## monoclinic FeF₂ (iron difluoride) [#12], (110) surface plane, 6.5 Å film
PBEsol results
remark: not the ground state
ionization energy: 4.60 eV

## scheelite-type strontium chromate(VI), (001) surface plane, 12.3 Å film
HSE06 results
ionization energy: 8.10 eV

## α-plumbic oxide [#60], (010) surface plane, 11.9 Å film
PBEsol results
ionization energy: 7.32 eV

## rhombohedral CsAuF₆ (cesium hexafluoroaurate(V)) [#166], (112̄0) surface plane, 8.1 Å film
PBEsol results
ionization energy: 8.78 eV

## RbScS2 [R-3m], (11-20) surface, 9.5 Å film
PBEsol results
ionization energy: 4.22 eV

## rhombohedral Li₄CaSb₂ [#166], (112̄0) surface plane, 9.3 Å film
PBEsol results
ionization energy: 3.93 eV

## SrCaGe [P4/nmm], (100) surface, 17.1 Å film
PBEsol results
ionization energy: 2.87 eV

## Ba₂Cu₂O₃, (100) surface slab, about 13 Å thick (on the ordered crystal's own axes), with Pb for the outermost Ba
r2SCAN results
ionization energy: 4.35 eV

## BaMnAs2O8 [C2/m], (100) surface, 4.0 Å film
r2SCAN+rVV10 results
remark: not the ground state
ionization energy: 6.53 eV

## Li₂PdI₆, free-standing 2D crystal
r2SCAN+rVV10 results
ionization energy: 6.47 eV

## K2MnHgCl6 [P-1], (110) surface, 3.6 Å film
r2SCAN+rVV10 results
remark: not the ground state
ionization energy: 5.29 eV

## triclinic BaCu₂Sb₂Se₆ [#2], (010) surface plane, 6.8 Å film
r2SCAN results
ionization energy: 5.37 eV

## InAl4Sb5 [I-4], (100) surface, 19.7 Å film
TASK results
ionization energy: 4.79 eV

## tetragonal Mn₂GeSe₄ [#121], (101) surface plane, 10.1 Å film
r2SCAN results
remark: not the ground state
ionization energy: 5.73 eV

## HfS₂Cl₂, Te replacing Cl (TeCl) in a sheet, 1 in 12
HSE03 results
remark: doubtful
ionization energy: 6.50 eV

## Ga₄TeSeS₂, neutral S antisite on the Se site (SSe) in a sheet, 32-atom cell
PBEsol results
remark: doubtful
ionization energy: 5.61 eV

## tetragonal YScN₂ [#141], (001) surface plane, 9.3 Å film
rev-vdW-DF2 results
ionization energy: 3.52 eV

## Be2ZnTe3 [Cc], (010) surface, 12.2 Å film
PBEsol results
ionization energy: 5.19 eV

## BSe (boron monoselenide), Ga replacing B (GaB) in a sheet, 1 in 32
HISS results
ionization energy: 6.53 eV

## Pb4CdTe5 [C2/m], (100) surface, 7.7 Å film
r2SCAN results
ionization energy: 4.77 eV

## KLiO [Cmce], (110) surface, 12.8 Å film
HSE06 results
ionization energy: 3.36 eV

## trigonal Al₂WO₆ [#162], (112̄0) surface plane, 9.5 Å film
revTPSS results
ionization energy: 7.45 eV

## GaSe, S substituting for Se in a sheet, 1 in 18
PBE0@PBE results
ionization energy: 6.53 eV

## TiSnS₃Se, free-standing 2D crystal
LDA results
remark: doubtful
ionization energy: 6.19 eV